DFT results

When a Zr_Si-V_O pair in low quartz (SiO2) (charge +1, spin 1/2, about C1 symmetry, nucleus: O with 2 Si at 1.59 to 1.65 Å, 1.59 Å from the atom with the most spin) is calculated with HSE06 (remark: this charge is never the stable one), the isotropic ¹⁷O HFCC is -61.8 MHz, the A_dip(¹⁷O) (A∥ = A_iso + 2A_dip) is -12.3 MHz, the ¹⁷O CQ is -5.19 MHz, the EFG asymmetry parameter η is 0.14, the spin-up minus spin-down electron count in the atom's Voronoi cell is 0.077 electrons and the s contribution to the site's PAW-sphere spin magnetisation is 0.007 electrons.
When a F_O-V_O pair in baddeleyite-type HfO2 (charge -2, spin 1/2, on the O site with 4 Hf at a mean 2.20 Å and the O site with 3 Hf at a mean 2.08 Å, about C1 symmetry, nucleus: O with 4 Hf at 2.08 to 2.26 Å, 2.13 Å from the atom with the most spin) is calculated with HSE06, the isotropic ¹⁷O HFCC is -6.31 MHz, the A_dip(¹⁷O) (A∥ = A_iso + 2A_dip) is -5.49 MHz, the ¹⁷O CQ is -0.97 MHz, the EFG asymmetry parameter η is 0.34, the spin-up minus spin-down electron count in the atom's Voronoi cell is 0.074 electrons and the s contribution to the site's PAW-sphere spin magnetisation is 0.001 electrons.